Compound & Symmetry & Case & Method & Electronic DOS in a window of about ±0.4 eV centered on the Fermi energy [states/eV per atom] \\
\hline
Sc8PTe3S3 & R-3m & neutral scandium vacancy (VSc) (next to 3 S), 30-atom cell & OFR2 & 0.536 \\
Ti3TaC2N2 & R-3m & vanadium-on-tantalum substitution, 1 in 4 & r2SCAN meta-GGA & 0.379 \\